Simulation summary

hydroxylated monoclinic HfO2(-111), with 2.3 terminal OH and 2.3 bridging OH per nm², F atom (in F3S; bonded to S; F-S 1.59 Å; one of 2 alike) of reacted SF4 (split into F3S (on O) and F (on Hf)), coverage 0.76 per nm² by HSE06 ΔSCF on r2SCAN+rVV10 geometries (remark: its lab check passed, but had no case like this; other products may be lower) => binding energy E_b of the fluorine 1s level with respect to the vacuum level of the surface without adsorbates (calibrated to one measured line) 692.42 eV